Within r2SCAN+D3(BJ)-ATM, Cu<sub>8</sub>Si (I4/mmm) is found to have a ΔH<sub>f</sub> of -0.04 eV per atom.
A silicon dopant on a carbon site in Lu<sub>3</sub>TlC (Pm-3m) (on 1 of 8 sublattice sites) was studied in r2SCAN+SOC (remark: doubtful: it includes the strain energy of another functional's geometry), where its substitutional energy equals 2.75 eV.
Within r2SCAN, LaLu<sub>7</sub>Si<sub>8</sub>O<sub>28</sub> (P1) is found to have a CBM effective mass of 0.51 mₑ.
A barium dopant on an yttrium site in hexagonal YH<sub>3</sub>O<sub>3</sub> (P6<sub>3</sub>/m) (on 1 of 4 sublattice sites) was studied in mBJ, where its total spin magnetic moment of the cell equals 1 μ_B and its highest spin magnetic moment among all atomic sites equals 0.134 μ_B.
Within HSE06, an iridium dopant on a cobalt site (site 1 of 8) in NbVCo<sub>2</sub>Ge<sub>2</sub> (Pm) (on 1 of 16 sublattice sites) is found to have a calculated maximum bandgap in the neighbourhood of the Fermi energy of 1.472 eV and a calculated E<sub>gap</sub> (HOMO-LUMO) of 1.472 eV.
Cr<sub>2</sub>Al<sub>3</sub> (P4<sub>1</sub>32) was studied in WC, where its density of electronic states g(E) within roughly 0.4 eV on either side of the Fermi level equals 0.787 states/eV per atom.
the CaZn<sub>2</sub>Al<sub>2</sub> (110) surface (P4/nmm) (thickness t = 4.1 Å) was studied in PET-OMat-S (machine-learned potential), where its surface energy σ equals 0.86 J/m^2.
Within r2SCAN+SOC, the Y<sub>5</sub>Pd<sub>4</sub>In (110) surface (P4/mmm) (thickness t = 4.9 Å) is found to have a work function φ of 3.07 eV.
A freestanding sheet of In<sub>4</sub>Ga<sub>2</sub>Te<sub>3</sub>Se<sub>3</sub> (Cm) (layer count 1) was studied in PET-OMat-S+D3(BJ) (machine-learned potential), where its energy of cleavage equals 0.32 J/m^2.
Within HSE06, a zinc dopant on a lithium site (3-fold site) in Li<sub>2</sub>TiTeO<sub>6</sub> (R3) (on 1 of 8 sublattice sites) (remark: doubtful: it includes the strain energy of another functional's geometry) is found to have a substitutional energy of 2.58 eV.
A potassium dopant on a rubidium site (next to 8 Rb and 6 Sb) in Rb<sub>5</sub>CuSb<sub>2</sub> (R-3m) (on 1 of 20 sublattice sites) was studied in LC-ωPBE, where its calculated maximum bandgap in the neighbourhood of the Fermi energy equals 5.666 eV and its calculated E<sub>gap</sub> (HOMO-LUMO) equals 5.666 eV.
Within HSE06, Rb<sub>2</sub>CaZn<sub>2</sub>Se<sub>4</sub> (C2/m) is found to have a calculated maximum bandgap in the neighbourhood of the Fermi energy of 2.798 eV and a calculated E<sub>gap</sub> (HOMO-LUMO) of 2.798 eV.
A molybdenum dopant on a zirconium site in Hf<sub>3</sub>Zr<sub>3</sub>IrSb<sub>2</sub> (P31m) (on 1 of 9 sublattice sites) was studied in PBEsol+DMFT, where its highest long-lived on-site d-electron moment in the paramagnetic (PM) phase equals 0.129 μ_B and its largest instantaneous d-shell moment m<sub>inst</sub> equals 1.843 μ_B.
A neutral manganese-on-sulfur antisite (next to 3 Mn) in Mn<sub>3</sub>PtS<sub>8</sub> (R-3m) (supercell of 24 atoms) was studied in PBEsol+DMFT (remark: doubtful: a label or description may not fit the structure that was computed), where its highest long-lived on-site d-electron moment in the paramagnetic (PM) phase equals 4.129 μ_B and its largest instantaneous d-shell moment m<sub>inst</sub> equals 4.241 μ_B.
Ti<sub>2</sub>IrGe<sub>2</sub> (P4/mnc) was studied in PBEsol, where its elastic stiffness c33 equals 219.8 GPa, its elastic stiffness c44 equals 115.0 GPa, its ν<sub>H</sub> equals 0.275, its polycrystalline P-wave velocity equals 5.590 km s⁻¹, its transverse sound velocity v<sub>t</sub> of the polycrystalline aggregate equals 3.116 km s⁻¹ and its Debye temperature derived from elastic moduli equals 418.8 K.
Within PET-OMAD-S (machine-learned potential), the Pd<sub>2</sub>AuSn<sub>4</sub> (0001) surface (R-3m) (thickness t = 9.2 Å) is found to have a surface energy σ of 0.86 J/m^2.
CoPtSn8 (C222) was studied in N12 (remark: doubtful), where its E<sub>mix</sub> (ref. PtSn<sub>4</sub> and CoSn<sub>4</sub>, both Ccce) equals 0.125 meV atom⁻¹.
Within HSE06, the Ga<sub>3</sub>N<sub>2</sub>P (11-20) surface (P3m1) (thickness t = 10.2 Å) is found to have a VBM depth below vacuum of 5.03 eV.
the InGa<sub>4</sub>As<sub>2</sub>Sb<sub>3</sub> (100) surface (I-4m2) (thickness t = 8.5 Å) was studied in r2SCAN, where its surface energy σ equals 0.52 J/m^2.
Ba2CaO3 (Immm) was studied in rigid-ion Morse (force field), where its K<sub>0</sub> equals 68 GPa.
HPbOI (C2/m) was studied in HISS, where its calculated band-gap energy equals 3.29 eV.
Within HSE06, the (10-10) surface of CsCaI3 (R-3c) (5.0 Å film) is found to have a surface energy σ of 0.12 J/m^2.
Sr<sub>4</sub>Mg<sub>5</sub>La (P4/mmm) was studied in MS-B86bl (remark: doubtful: it includes the strain energy of another functional's geometry), where its ΔH<sub>f</sub> equals -0.04 eV per atom.
the GeSi<sub>5</sub> (001) surface (P2/c) (12.3 Å thick hydrogen-passivated film) was studied in r2SCAN+rVV10 (remark: doubtful: the cells may differ in a second way, such as a distortion that only some of them made, so their differences needn't come from the stated change), where its VBM depth below vacuum equals 5.14 eV.
the Rb<sub>2</sub>TiF<sub>5</sub> (100) surface (Immm) (thickness t = 10.0 Å) was studied in r2SCAN, where its total magnetic moment per atom equals 0.12 μ_B/atom.
Within r2SCAN, a neutral germanium-site vacancy (next to 1 Ge and 4 Mn) in La<sub>2</sub>Mn<sub>3</sub>ZnGe<sub>4</sub> (P-4m2) (pure-element reservoirs, 30-atom supercell) (remark: doubtful) is found to have a formation energy E<sub>f</sub> of 2.40 eV.
Within MS2, MgTa2Se2S2 (Pnnm) (remark: doubtful: it includes the strain energy of another functional's geometry) is found to have a ΔH<sub>f</sub> of -1.10 eV per atom.
A neutral carbon-site vacancy in Ta<sub>4</sub>AuSiC<sub>2</sub> (P-6m2) (supercell of 32 atoms) was studied in HSE06, where its density of electronic states g(E) within roughly 0.4 eV on either side of the Fermi level equals 0.365 states/eV per atom.
the La<sub>2</sub>O (110) surface (P4/mmm) (thickness t = 12.8 Å) was studied in BLYP (remark: doubtful: it includes the strain energy of another functional's geometry), where its surface energy σ equals 0.55 J/m^2.
Within PBEsol, an iridium dopant on a platinum site in L12 MnPt<sub>3</sub> (Pm-3m) (on 1 of 24 sublattice sites) (remark: doubtful) is found to have a total spin magnetic moment of the cell of 32.8 μ_B.
Within HSE06, the CaScZnGa (110) surface (F-43m) (thickness t = 9.7 Å) is found to have a work function φ of 3.24 eV.
A lead dopant on an aluminum site in Pt<sub>3</sub>Al (I4/mcm) (on 1 of 8 sublattice sites) was studied in LAK (remark: doubtful: it includes the strain energy of another functional's geometry), where its substitutional energy equals 3.20 eV.